{"compound": "ordered AlAs0.5Sb0.5", "space_group": "P-4m2, No. 115", "system": "using the Ga2AsSb cell parameters", "method": "DFT-r2SCAN", "calculated smallest direct gap [eV]": 1.080}
{"compound": "CsFeSe2", "space_group": "Immm", "system": "spins alternating (100) planes", "method": "DFT-PBE", "largest spin moment on one atom [μB]": 2.940, "energy relative to the ferromagnetic start [meV per Fe atom]": -360.4}
{"compound": "HfZr2SnO8", "space_group": "Pmm2, No. 25", "method": "DFT-PBE", "remark": "doubtful: it includes the strain energy of another functional's geometry", "formation energy [eV per atom]": -2.92}
{"compound": "AgCdC12", "space_group": "P6/mmm, No. 191", "method": "DFT-PBEsol", "formation energy [eV per atom]": 0.22}
{"compound": "ordered GeS0.5Se0.5", "system": "two-dimensional structure, uniaxial ΔL/L_0 = +2% along the in-plane direction orthogonal to a shortest lattice vector", "method": "CHGNet 0.3.0 (machine-learned potential)", "remark": "doubtful: it relaxed to a cell whose proportions differ from the given one's by over 8%", "lowest optical phonon at the zone centre (negative if imaginary) [cm⁻¹]": 59.82}
{"compound": "Zr3SiO8", "space_group": "P-43m, No. 215", "system": "+1.2% uniaxial strain parallel to [110]", "method": "DFT-r2SCAN", "density [g/cm³]": 5.578, "mean distance to the nearest neighbour [Å]": 1.903, "shortest distance from Zr to its first shell of neighbours [Å]": 2.064, "longest distance from Zr to its first shell of neighbours [Å]": 2.081, "mean transverse strain [%]": -0.396}
{"compound": "Cd3MgZn2O6", "space_group": "P31m", "system": "+1% uniaxial strain along [11-20]", "method": "r2SCAN+D3(BJ)-ATM", "energy relative to the unstrained cell [meV/atom]": 0.342, "uniaxial stress, positive in tension [GPa]": 0.787}
{"compound": "MoReSe4", "system": "two-dimensional structure", "method": "DFT-PBE", "density of states within about 0.2 eV of the Fermi level [states/eV per atom]": 0.416}
{"compound": "ThPb", "space_group": "I41/amd, No. 141", "method": "BLYP", "density of states within about 0.2 eV of the Fermi level [states/eV per atom]": 1.230, "mean Fermi velocity [10⁵ m/s]": 3.137}
{"compound": "KNaBi2O6", "space_group": "R3, No. 146", "method": "DFT-PBE", "volume [Å³ per atom]": 16.6}
{"compound": "TaW2MoSe8", "space_group": "Pmm2", "method": "optB88-vdW", "remark": "doubtful: it includes the strain energy of another functional's geometry", "formation energy [eV per atom]": -0.62}
{"compound": "NbWMo2S8", "space_group": "Imm2, No. 44", "method": "rev-vdW-DF2", "remark": "doubtful: it includes the strain energy of another functional's geometry", "formation energy [eV per atom]": -1.08}